Calculated properties

With r²SCAN, we obtain for Rh2LaCaN2 in P-4m2, #115 a field gradient Vzz (Ca) of -0.14 ×10²¹ V/m², a field gradient's asymmetry (Ca) of 0.00, a quadrupole coupling size (Ca) of 0.138 MHz, a highest NQR line (Ca) of 0.030 MHz, a field gradient Vzz (La) of -5.98 ×10²¹ V/m² and a field gradient's asymmetry (La) of 0.00.
Calculations on YThOsGa in Amm2 with r²SCAN yield a field gradient Vzz (Ga) of 0.57 ×10²¹ V/m², a field gradient's asymmetry (Ga) of 0.99, a quadrupole coupling size (Ga) of 2.35 MHz and a highest NQR line (Ga) of 1.36 MHz.
Calculations on Zn2TeSe in I-42d with r2SCAN+rVV10 yield a field gradient Vzz (Se) of 1.93 ×10²¹ V/m² and a field gradient's asymmetry (Se) of 0.00.
Calculations on AlPd15Hf4 in P4/mmm, #123 with r²SCAN yield a field gradient Vzz (Al) of -0.01 ×10²¹ V/m².
Calculations on AgPd8As2 in Cm, #8 with r²SCAN yield a field gradient Vzz (Ag) of 4.71 ×10²¹ V/m², a field gradient's asymmetry (Ag) of 0.15, a field gradient Vzz (As) of -3.82 ×10²¹ V/m², a field gradient's asymmetry (As) of 0.91, a quadrupole coupling size (As) of 28.7 MHz and a highest NQR line (As) of 16.2 MHz.
Calculations on C11H18F3NO3 in P21/m, #11 with r2SCAN+rVV10 yield a field gradient Vzz (N) of 2.58 ×10²¹ V/m², a field gradient's asymmetry (N) of 0.84, a quadrupole coupling size (N) of 1.27 MHz and a highest NQR line (N) of 1.22 MHz.
Calculations on In2Pd3Sr in P6/mmm, #191 with r²SCAN yield a field gradient Vzz (Sr) of 2.80 ×10²¹ V/m², a field gradient's asymmetry (Sr) of 0.00, a quadrupole coupling size (Sr) of 20.6 MHz, a highest NQR line (Sr) of 3.44 MHz, a field gradient Vzz (Pd) of -5.67 ×10²¹ V/m² and a field gradient's asymmetry (Pd) of 0.36.
Calculations on InCu2Ba2 in Cmmm, #65 with r²SCAN yield a field gradient Vzz (Ba) of -4.79 ×10²¹ V/m², a field gradient's asymmetry (Ba) of 0.28, a quadrupole coupling size (Ba) of 27.3 MHz, a highest NQR line (Ba) of 13.8 MHz, a field gradient Vzz (Cu) of 5.45 ×10²¹ V/m² and a field gradient's asymmetry (Cu) of 0.14.
Calculations on Nb2ZrGe2 in P4/mbm, #127 with r²SCAN yield a field gradient Vzz (Zr) of -5.00 ×10²¹ V/m², a field gradient's asymmetry (Zr) of 0.00, a quadrupole coupling size (Zr) of 21.3 MHz, a highest NQR line (Zr) of 6.38 MHz, a field gradient Vzz (Nb) of -2.17 ×10²¹ V/m² and a field gradient's asymmetry (Nb) of 0.25.
Calculations on AlCu2IrSc4 in R-3m, #166 with r²SCAN yield a field gradient Vzz (Cu) of 0.08 ×10²¹ V/m², a field gradient's asymmetry (Cu) of 0.00, a quadrupole coupling size (Cu) of 0.442 MHz, a highest NQR line (Cu) of 0.221 MHz, a field gradient Vzz (Al) of -0.84 ×10²¹ V/m² and a field gradient's asymmetry (Al) of 0.00.
With r2SCAN+rVV10, we obtain for ZnYCsSe3 in Cmcm, #63 a field gradient Vzz (Zn) of -3.83 ×10²¹ V/m², a field gradient's asymmetry (Zn) of 0.20, a quadrupole coupling size (Zn) of 11.3 MHz and a highest NQR line (Zn) of 3.36 MHz.
With r²SCAN, we obtain for Ba2Ag3InGe4 in P-4m2 a field gradient Vzz (Ba) of 3.92 ×10²¹ V/m², a field gradient's asymmetry (Ba) of 0.80, a quadrupole coupling size (Ba) of 22.4 MHz, a highest NQR line (Ba) of 12.3 MHz, a field gradient Vzz (In) of -4.83 ×10²¹ V/m² and a field gradient's asymmetry (In) of 0.00.
Calculations on FeSnF6 in C2/m with r2SCAN+U yield a field gradient Vzz (Fe) of 19.7 ×10²¹ V/m², a field gradient's asymmetry (Fe) of 0.01, a field gradient Vzz (Sn) of 3.76 ×10²¹ V/m² and a field gradient's asymmetry (Sn) of 0.09.
With r²SCAN, we obtain for KVOF4 in P21/c a field gradient Vzz (K) of -0.99 ×10²¹ V/m², a field gradient's asymmetry (K) of 0.32, a quadrupole coupling size (K) of 1.44 MHz, a highest NQR line (K) of 0.733 MHz, a field gradient Vzz (V) of 1.73 ×10²¹ V/m² and a field gradient's asymmetry (V) of 0.59.
With r2SCAN+U, we obtain for MoPbCsF6 in Imma, #74 a field gradient Vzz (Cs) of 3.67 ×10²¹ V/m², a field gradient's asymmetry (Cs) of 0.99, a quadrupole coupling size (Cs) of 0.304 MHz, a highest NQR line (Cs) of 0.058 MHz, a field gradient Vzz (Pb) of -20.9 ×10²¹ V/m² and a field gradient's asymmetry (Pb) of 0.79.
Calculations on Ti2Rh3Pt3 in Pmmm with r²SCAN yield a field gradient Vzz (Ti) of 0.04 ×10²¹ V/m², a field gradient's asymmetry (Ti) of 0.69, a quadrupole coupling size (Ti) of 0.242 MHz and a highest NQR line (Ti) of 0.049 MHz.